DFT results

| Compound | Symmetry | Theory | Density of states within about 0.4 eV of the Fermi energy [states/eV per atom] |
|---|---|---|---|
| ordered TiGe<sub>0.25</sub>Si<sub>1.75</sub> | C2 | revTPSS | 0.344 |